Relaxed structures from a DFT study of these cases:
- bulk tetragonal (P4mm) PbZr0.5Ti0.5O3; ordered alloy, stress-free
- bulk rock-salt VN; stress-free
- a shorted capacitor of tetragonal (P4mm) PbZr0.5Ti0.5O3 (001) between VN(001) electrodes; 17 cation planes thick, ending in (Zr,Ti)O2, ordered alloy, rock-salt VN strained to fit the film, abrupt single-domain model

They can include metastable forms, forms that only their symmetry keeps from distorting, and reference structures, such as a clean host or a free molecule. Many lattices were held, and may come from another functional. Learned potentials proposed many of the starting structures, and made any amorphous part.

A periodic stack of film and electrode (20 N, 52 O, 16 Pb, 9 Ti, 20 V and 9 Zr atoms), relaxed in r2SCAN+rVV10 with its third lattice vector free:
126
Lattice="5.6398 0 0 0 5.6398 0 0 0 46.5473" pbc="T T T"
O 1.362 1.458 1.569
O 4.278 1.458 1.569
O 1.362 4.182 1.569
O 4.278 4.182 1.569
Zr 2.82 0 1.88
Ti 0 2.82 1.935
O 0 2.82 3.7
O 2.82 0 3.877
Pb 0 0 4.235
Pb 2.82 2.82 4.235
O 1.362 1.458 5.814
O 4.278 1.458 5.814
O 1.362 4.181 5.814
O 4.278 4.181 5.814
Zr 2.82 0 6.114
Ti 0 2.82 6.183
O 0 2.82 7.945
O 2.82 0 8.113
Pb 0 0 8.476
Pb 2.82 2.82 8.476
O 1.362 1.458 10.055
O 4.278 1.458 10.055
O 1.362 4.181 10.055
O 4.278 4.181 10.055
Zr 2.82 0 10.353
Ti 0 2.82 10.424
O 0 2.82 12.186
O 2.82 0 12.351
Pb 0 0 12.714
Pb 2.82 2.82 12.714
O 1.362 1.458 14.292
O 4.278 1.458 14.292
O 1.362 4.181 14.292
O 4.278 4.181 14.292
Zr 2.82 0 14.59
Ti 0 2.82 14.66
O 0 2.82 16.421
O 2.82 0 16.589
Pb 0 0 16.952
Pb 2.82 2.82 16.952
O 1.362 1.458 18.53
O 4.278 1.458 18.53
O 1.362 4.181 18.53
O 4.278 4.181 18.53
Zr 2.82 0 18.825
Ti 0 2.82 18.9
O 0 2.82 20.663
O 2.82 0 20.825
Pb 0 0 21.191
Pb 2.82 2.82 21.191
O 1.362 1.458 22.769
O 4.278 1.458 22.769
O 1.362 4.181 22.769
O 4.278 4.181 22.769
Zr 2.82 0 23.049
Ti 0 2.82 23.142
O 0 2.82 24.909
O 2.82 0 25.055
Pb 0 0 25.423
Pb 2.82 2.82 25.423
O 1.357 1.463 27.011
O 4.283 1.463 27.011
O 1.357 4.177 27.011
O 4.283 4.177 27.011
Zr 2.82 0 27.249
Ti 0 2.82 27.382
O 2.82 0 29.248
O 0 2.82 29.191
Pb 0 0 29.648
Pb 2.82 2.82 29.648
O 1.368 1.452 31.259
O 4.272 1.452 31.259
O 1.368 4.188 31.259
O 4.272 4.188 31.259
Zr 2.82 0 31.399
Ti 0 2.82 31.442
N 0 0 33.325
N 2.82 2.82 33.325
V 1.368 1.452 33.441
V 4.272 1.452 33.441
V 1.368 4.188 33.441
V 4.272 4.188 33.441
N 0 2.82 33.544
N 2.82 0 33.566
V 0 0 35.325
V 2.82 2.82 35.325
N 1.398 1.422 35.536
N 4.241 1.422 35.536
N 1.398 4.218 35.536
N 4.241 4.218 35.536
V 2.82 0 35.72
V 0 2.82 35.84
N 0 0 37.537
N 2.82 2.82 37.537
V 1.411 1.409 37.663
V 4.228 1.409 37.663
V 1.411 4.231 37.663
V 4.228 4.231 37.663
N 2.82 0 37.764
N 0 2.82 37.82
V 0 0 39.641
V 2.82 2.82 39.641
N 1.413 1.407 39.743
N 4.227 1.407 39.743
N 1.413 4.233 39.743
N 4.227 4.233 39.743
V 2.82 0 40.008
V 0 2.82 39.989
N 0 0 41.732
N 2.82 2.82 41.732
V 1.391 1.429 41.849
V 4.249 1.429 41.849
V 1.391 4.211 41.849
V 4.249 4.211 41.849
N 2.82 0 41.961
N 0 2.82 41.971
O 1.364 1.456 43.852
O 4.276 1.456 43.852
O 1.364 4.184 43.852
O 4.276 4.184 43.852
Zr 2.82 0 44.213
Ti 0 2.82 44.246
O 0 2.82 46.017
O 2.82 0 46.196
Pb 0 0 46.53
Pb 2.82 2.82 46.53
